| Formula | Space group | System | Theory | Remark | Result |
|---|---|---|---|---|---|
| amorphous In-Ga-Zn oxide (In:Ga:Zn = 4:1:1) | - | Zn atom (neighbours O at 1.94, 1.96 and 2.22 Å; H at 1.60 Å; nearest metal In at 2.79 Å; 1.6 Å from the defect) at an O vacancy with one H 2.9 Å away (charge -1; as H on metal; the missing O was bonded to 3 In and 1 Zn; the metals nearest to the vacant site are In at 1.9 Å, In at 2.1 Å, Zn at 2.2 Å, In at 2.2 Å and In at 3.6 Å) | r2SCAN meta-GGA | such values missed their lab check; a learned potential made the glass; it may ionize in a larger cell; metals trap two of the electrons, and in HSE06 such forms are almost never as stable as charge +1 | ⁶⁷Zn quadrupole coupling constant (C_Q) 26.7 MHz; EFG asymmetry parameter η 0.22 |
| Ge vacancy near the SiO$_{2}$/strained Si$_{0.5}$Ge$_{0.5}$(001) interface (in-plane lattice parameter of Si) | - | distance into Si$_{0.5}$Ge$_{0.5}$ from interface 2: 6.2 Å, first coordination shell of 2 Ge and 2 Si | HISS | one site in one model; not converged with the cell's size; the same calculation in HSE06 missed its lab check | effective electron correlation energy, U_eff, of the defect in charge state 0 0.43 eV; effective electron correlation energy, U_eff, of the defect in charge state -1 0.32 eV |
| amorphous In-Ga-Zn oxide (In:Ga:Zn = 2:1:2) | - | O atom (bonded to 1 In, 1 Ga and 2 Zn; 3.21 Å from the defect) at an O vacancy holding one H (charge +1; as H on metal; the missing O was bonded to 2 In and 1 Ga; nearest metals In at 2.0 Å, Ga at 2.0 Å, In at 2.1 Å, Ga at 3.2 Å and Zn at 3.6 Å) | r2SCAN meta-GGA | not checked against measurements; a learned potential made the glass; includes a lasting rearrangement of the glass; without the cell's charged background, about 0.2 eV higher per unit of positive charge; with the core hole its sign may differ | initial-state O 1s core-level binding energy shift relative to the O average in the defect-free film 0.26 eV; ΔE$_{B}$(O 1s, initial state) with respect to the same site in the defect-free cell -0.23 eV |
| clean (111) surface of rhodium | - | surface Rh atom (bonded to 9 Rh, and to C of the adsorbate; level with the adsorbate-free surface's top heavy atom; one of 3 alike) beside the adsorbed product of the step Pt(MeCp)Me3 → Pt(MeCp)Me2* + Me*, surface coverage 1.01 nm⁻² | RPBE ΔSCF on r²SCAN+rVV10 geometries | its lab check passed, but had no case like this; the product may have lower forms | Rh 3d5/2 binding energy (referenced to the Fermi level, calibrated to one measured line) 306.93 eV; Rh 3d5/2 binding energy shift relative to the substrate peak -0.29 eV |
| a bilayer of α-In2Se3-type Ga2Te3 (fourfold side down) in AbBcA AcCbA stacking | - | sites lettered from the bottom, anions in capitals | rev-vdW-DF2 | not checked against measurements; rough, as the gap is nearly or fully closed; a layer's own planes slip at some shifts, so it may keep its form only by symmetry; sensitive to the choice of valence shells | total energy minus that of the AbBcA BaAcB stacking 107.73 meV per unit cell; vdW gap d$_{vdW}$ (atomic plane to atomic plane) 4.121 Å |
| adsorbate-free monoclinic HfO$_{2}$(001) surface | - | ordered monolayer of the thiol C6H5F9S (R-SH → RS* + H*, R = 1H,1H,2H,2H-perfluorohexyl, H* on a surface anion), molecules packed at 1.9 per nm², 1 to a cell | BEEF-vdW on rev-vdW-DF2 geometries | not checked against measurements; the surface may rebuild to a lower form; includes a rearrangement of the surface | SAM formation energy per molecule vs the unfunctionalized surface and gas-phase precursor (negative if exothermic) -1.71 eV |
| α-aluminium oxide | R$\bar{3}$c | complex formed by a substitutional Y impurity at the Al site and a substitutional Mg impurity at the Al site, charge 0, spin 1/2, about C1 symmetry, nucleus: Y with 8 O at 2.07 to 3.05 Å, part of the defect, 4.12 Å from the atom with the most spin | DD-PBE0 on HSE06 geometries | - | spin density integrated over the atom's Voronoi cell 0.011 electrons |
| Br transfer from adsorbed SiH$_{2}$Br$_{2}$ to the Si/Ti-terminated C54-TiSi$_{2}$(131) surface (unit cell with a < b < c) to give SiH$_{2}$Br* and Br* | - | - | optB88-vdW//rev-vdW-DF2 | the same calculation in rev-vdW-DF2 missed its lab check; an adsorbate has partly split; it probably has a faster way to split | intrinsic activation energy of the surface step, from the adsorbed reactant 0.13 eV |
| a Si vacancy near the interface of HfO2 on Si(001) | - | 1.6 Å into the Si from interface 2, the lower (001) face of Si against HfO2, at a site bonded to 4 Si, Fermi level at the VBM of Si, against Si | r2SCAN meta-GGA | one site in one model; a nearby site is lower; a lower state of another sort isn't counted; includes a wider rearrangement of the stack; not converged with the cell's size; not checked against measurements | formation energy (q = 0) 2.79 eV |
| hafnium orthosilicate | I4$_{1}$/amd | complex formed by an O vacancy and a substitutional P impurity at the Si site, charge 0, spin 1/2, about Cs symmetry, nucleus: Si with 4 O at 1.63 Å, 7.21 Å from the atom with the most spin | DD-PBE0 on HSE06 geometries | this charge is never the stable one | spin density integrated over the atom's Voronoi cell 0.002 electrons |
| surface dissociation step PH$_{2}$* + * → PH* + H* on Co/Si-terminated CoSi$_{2}$(110) | - | - | rev-vdW-DF2 | this method missed its lab check | intrinsic activation energy of the surface step, from the adsorbed reactant 0.37 eV |
| hydrogenated amorphous carbon (a-C:H) with 36% H (modelled as C96H54) | - | reaction C=C + HBr → C(Br)-CH of one molecule with one C=C bond, at one 1.35 Å bond picked for a low transition state, with the attacked C bonded to 1 H and 2 C, and the double bond's other C to 1 H and 2 C at angles of 118° and 125° to the bond, with the molecule beside it, before it reacts | r²SCAN+rVV10 | the glass is a bond-switching model; the molecule is no longer intact at the start | distance from the attacked C to the double bond's other C 1.50 Å; C–Br distance (attacked atom to the molecule's Br) 5.47 Å; d(Br_molecule–H_transferred) 3.69 Å; distance from the double bond's other C to the transferred H 1.09 Å |
| trisilicon tetranitride | - | primary Si recoil, β-Si$_{3}$N$_{4}$ lattice, 182 atoms, T = 0 K, one run, 106 eV primary knock-on atom with 4 bonds to N, launched about 3° off [0001] at 31° to the vector to a bonded neighbour, aimed to miss the Si atom 2.9 Å ahead by 0.1 Å | r2SCAN meta-GGA | not checked against measurements | max. PE over trajectory frames (perfect lattice taken as zero) 76.23 eV |
| tetragonal strontium titanium oxide | - | substitutional Re impurity at the Ti site, charge +1, spin 1, about C1 symmetry, nucleus: Ti with 6 O at 1.90 to 2.00 Å, 3.91 Å from the atom with the most spin | PBEsol on HSE06 geometries | some of the distortion may be the host's own | spin density integrated over the atom's Voronoi cell 0.077 electrons |
| atomic H coadsorbed with 5.4 preadsorbed Si atoms per nm² on Mo(321) | - | lateral cell area: 1.11 nm² | RPBE//rev-vdW-DF2 | the same calculation in rev-vdW-DF2 missed its lab check on clean surfaces | formation energy with H$_{2}$(g) as the reference state -0.51 eV; change in adsorbate binding energy from the clean surface (positive = weakened, negative = strengthened) 0.18 eV |
| shorted FeCAP made of (001)-oriented Pca21 Hf$_{0.5}$Zr$_{0.5}$O$_{2}$ and (111)-oriented, tantalum-terminated TaN electrodes | - | 8 cation planes thick, ordered alloy, rock-salt TaN strained to fit the film, abrupt single-domain model, polarization counted from cubic fluorite, with 1/2 N added for each outermost cation at its top interface | PBEsol with a finer k-mesh on r²SCAN+rVV10 geometries | not checked against measurements; an electrode reconstructed | energy difference between polarization states (up minus down) 0.53 J m-2 |